Computed values

| compound | symmetry | case | method | result |
|---|---|---|---|---|
| AgCuBr2 | R3m, no. 160 | (11-20)-oriented surface, 8.1 Å thick film | PBEsol | mean nearest-neighbor separation 2.453 angstrom; slab thickness d between the centres of the outermost atoms 6.517 angstrom; minimum distance between any two atoms 2.305 angstrom |
| ordered Hf0.5Ti0.5GeSi | F222, no. 22 | (110)-oriented surface, 8.7 Å thick film | PBE | mean nearest-neighbor separation 2.590 angstrom; slab thickness d between the centres of the outermost atoms 7.729 angstrom; minimum distance between any two atoms 2.522 angstrom |
| B1 AlN | - | (110)-oriented surface, 22.9 Å thick film | PBEsol | mean nearest-neighbor separation 1.994 angstrom; slab thickness d between the centres of the outermost atoms 21.39 angstrom; minimum distance between any two atoms 1.928 angstrom |
| 1T-CoTe2 | - | two-dimensional crystal, 2 ML | rev-vdW-DF2 | mean nearest-neighbor separation 2.535 angstrom; thickness d from the bottommost to the topmost atom 8.356 angstrom; average interlayer spacing 5.583 angstrom |
| CoRuSi2 | - | (001) surface slab, approx. thickness 9 Å, Pt instead of the outermost Ru | PBEsol | mean nearest-neighbor separation 2.347 angstrom; thickness d from the bottommost to the topmost atom 7.550 angstrom; d_NN between a substituted site and the rest of the film 2.369 angstrom |
| Fe3Ge | Pm-3m | (111) surface, 4.2 Å film | PBE | mean nearest-neighbor separation 2.471 angstrom; slab thickness d between the centres of the outermost atoms 2.587 angstrom; minimum distance between any two atoms 2.430 angstrom |
| hcp Sc | P63/mmc, no. 194 | (10-10)-oriented surface, 8.6 Å thick film | PBE | mean nearest-neighbor separation 3.139 angstrom; slab thickness d between the centres of the outermost atoms 6.510 angstrom; minimum distance between any two atoms 3.112 angstrom |
| chalcopyrite CdGeAs2 | I-42d | (110) surface, 8.4 Å film | PBEsol | mean nearest-neighbor separation 2.463 angstrom; slab thickness d between the centres of the outermost atoms 7.289 angstrom; minimum distance between any two atoms 2.347 angstrom |
| rock-salt CdS | - | (110)-oriented surface, 5.7 Å thick film | PBEsol | mean nearest-neighbor separation 2.646 angstrom; slab thickness d between the centres of the outermost atoms 3.767 angstrom; minimum distance between any two atoms 2.613 angstrom |
| PtCu | P4/mmm, no. 123 | (110)-oriented surface, 7.8 Å thick film | PBE | mean nearest-neighbor separation 2.641 angstrom; slab thickness d between the centres of the outermost atoms 5.812 angstrom; minimum distance between any two atoms 2.625 angstrom |
| ordered Zr0.5Ti0.5O2 | Pmma, no. 51 | (100)-oriented surface, 7.8 Å thick film | PBEsol | mean nearest-neighbor separation 1.919 angstrom; slab thickness d between the centres of the outermost atoms 6.468 angstrom; minimum distance between any two atoms 1.783 angstrom |
| Pb3Bi2Sb4Te12 | - | sheet | r2SCAN | mean nearest-neighbor separation 3.091 angstrom; thickness d from the bottommost to the topmost atom 11.26 angstrom; lattice parameter along the a axis 7.633 angstrom; b-axis length 13.22 angstrom; Bi–neighbour distance averaged over the 6 closest atoms 3.169 angstrom; Sb–neighbour distance averaged over the 6 closest atoms 3.111 angstrom |